Calculated properties

r²SCAN+U run on V2Mo3O12 in C2/c finished: ΔHf = -2.12 eV atom⁻¹
HSE run on Gd4Si3O12 in R3 finished: calculated minimum vertical gap between the valence and conduction bands = 6.55 eV, mass per unit volume = 6.10 g/cm^3, energy above the lowest-energy combination of other phases = 52 meV/atom [experimental value: Gd4Si3O12 (hexagonal, P63/m): density = 6.29 g/cm³]